We ran r²SCAN+rVV10 on Sb2Te (Cmcm, #63) and found that its CIELAB lightness L* is 95, its CIELAB red-green coordinate a* is 0.00, its b* (CIELAB color) is 1 and its chroma in the CIE L*a*b* colour space is 1.
When Ba2Ag5In5 (Amm2, #38) is calculated with r2SCAN, the CIELAB lightness L* is 81, the CIELAB red-green coordinate a* is 2, the b* (CIELAB color) is -1 and the chroma in the CIE L*a*b* colour space is 2.